compound & space group & system & theory & remark & result & measured \\
\hline
VTi$_{2}$O$_{6}$ & P4$_{2}$/mnm & - & Meep, on r2SCAN+rVV10 with the gap of HSE06 & - & wire-grid polarizer extinction ratio at 248 nm 30.8 dB; optical transmission through the wire-grid polarizer (WGP) at 248 nm 32 % & - \\
Cs4VSe4 & P42/nmc & (221) surface & r2SCAN & perhaps lowered by a distortion & surface energy γ 0.21 J m⁻² & - \\
S$_{6}$As$_{4}$O$_{6}$ & R$\bar{3}$m & - & derived from the Bethe-Salpeter equation (on r2SCAN's bands) and from G0W0 with the Bethe-Salpeter equation (from r2SCAN) & - & exciton singlet–triplet splitting normalised by the singlet energy 11 % & - \\
Ta$_{4}$AlGd$_{3}$O$_{12}$ & Pm & (101) surface plane & r2SCAN & may be polar & surface energy γ 1.53 J m⁻² & - \\
LiZrTe2 & P-3m1 & (01-13) surface & r2SCAN+D4 & - & surface energy γ 0.50 J m⁻² & - \\
V$_{2}$Nb$_{3}$Al$_{10}$Li$_{5}$N$_{20}$ & P2$_{1}$ & - & r2SCAN & - & volume 11.1 Å3/atom & - \\
TaCdBa$_{2}$O$_{6}$ & Fm$\bar{3}$m & (331) surface plane & r2SCAN+D3 & - & surface energy γ 1.11 J m⁻² & - \\
Ag2CuSbS4 & I-42m & - & HSE06 & - & volume 22.8 Å3/atom & - \\
GeS$_{2}$ (germanium disulphide) & P4$_{2}$/nmc & carriers: holes & HSE06 & - & smallest principal hole effective mass (HSE06) 1.04 m_0; assured valence-band density of states effective mass at the HSE06 level 6.41 m_0; valence-band N$_{v}$*K* at the HSE06 level 13.4; assured hole complexity factor calculated with the HSE06 hybrid functional 9.8; smallest HSE06 direct gap between the top two valence bands near the band edge 0.00 eV & - \\
RuCo$_{3}$B$_{5}$ & Cm & - & r2SCAN & - & compression modulus 256 GPa & - \\
(C2H6)(CH4)(HCl)2(PClF2) & P1 & - & HSE06 & - & computed min. direct gap 6.89 eV & - \\
ZrO$_{2}$ (zirconium(IV) oxide) & Pca2$_{1}$ & - & r2SCAN & - & density 5.99 g cm⁻³; energy relative to competing phases 17 meV atom⁻¹; cohesive energy (E$_{coh}$) 7.52 eV/atom & ZrO2 (phase not stated): density = 6.1 g/cm³ (structural zirconia ceramic), cohesive energy = 7.6 eV per atom \\
ordered Hg$_{0.4}$Zn$_{0.6}$Se & Imm2 & - & r2SCAN+rVV10 & - & magnetization M 0.00 μB/atom & - \\
TiPt$_{2}$O$_{6}$ & Pnnm & - & Boltzmann equation in r2SCAN+U & - & κ$_{C}$/(κ$_{P}$ + κ$_{C}$) at T = 300 K (r2SCAN+U phonon BTE) 2.12 %; κ$_{lat}$ anisotropy ratio (max/min) at 300 K from BTE calculations using r2SCAN with a Hubbard U correction 3.05; r2SCAN+U BTE phonon thermal conductivity κ$_{ph}$ in the direction of poorest heat conduction at 300 K 13.38 W/m·K; r2SCAN+U BTE mode-averaged phonon linewidth normalized by frequency at 300 K 1.57 %; κ$_{l}$,avg (300 K, phonon BTE, r2SCAN+U) 23.62 W/m·K & - \\
Bi$_{2}$Mg$_{2}$Ca & P$\bar{3}$m1 & - & r2SCAN+rVV10 & - & density 5.66 g cm⁻³; energy relative to competing phases -93 meV atom⁻¹; cohesive energy (E$_{coh}$) 2.89 eV/atom & density = 5.8 g/cm³ (Al2CaSi2 type, direct density measurement) \\
ordered MnTe$_{0.5}$S$_{0.5}$ & Pmn2$_{1}$ & - & HSE06 & - & computed min. direct gap 2.45 eV; computed E$_{g}$^SOC 2.38 eV & - \\
MnNiAs & Pnma & - & r2SCAN & - & volume 13.9 Å3/atom & - \\
GdSiBO$_{5}$ & P2$_{1}$/c & - & r2SCAN & - & compression modulus 143 GPa & - \\
Pt2TeSe & R3m & - & r2SCAN & - & density 11.33 g cm⁻³; energy relative to competing phases 48 meV atom⁻¹; cohesive energy (E$_{coh}$) 4.38 eV/atom; electronic density of states at the Fermi level N(E$_{F}$) 0.48 per eV per atom & - \\
C$_{22}$H$_{3}$ & P$\bar{1}$ & no spin & r2SCAN+rVV10 & - & density 2.17 g cm⁻³; cohesive energy (E$_{coh}$) 7.06 eV/atom & - \\
CrB4 & Immm & - & r2SCAN, with independent particles & - & k (film, λ = 365 nm) 2.76; n$_{film}$(365 nm) 3.40 & - \\
RhYC & P4$_{2}$/mmc & - & r2SCAN & - & ΔH$_{f}$ -0.53 eV/atom & - \\
Na3MgP & P4/nmm & - & r2SCAN & - & density 1.47 g cm⁻³; energy relative to competing phases 25 meV atom⁻¹; cohesive energy (E$_{coh}$) 2.10 eV/atom; electronic density of states at the Fermi level N(E$_{F}$) 0.21 per eV per atom & - \\
Mo3C2 & C2/m & - & r2SCAN & - & shear modulus of elasticity 151 GPa; tensile modulus 378 GPa & - \\